a-Si3N4 slab terminated by NH2 (4.3 nm⁻²) and NH (4.3 nm⁻²), reaction C4H7O2* + H* → C3H8 + CO2* at a full inhibitor layer of butanoic acid (bound by nPrCOOH + NH2* → C4H7O2* + NH3; 4.3 per nm²), supercell area of 1.16 nm² / r2SCAN+rVV10 (remark: this method missed its lab check on layers' densities and losses; its edge-sharing tetrahedra may be unusually reactive; one patch of a glass that a learned potential made; the slab has a lower form) / activation barrier: 3.61 eV / E_rxn, adsorbed final state: 0.32 eV / reaction energy ΔE, products fully separated: 0.63 eV / energy cost of desorbing the volatile by-product: 0.31 eV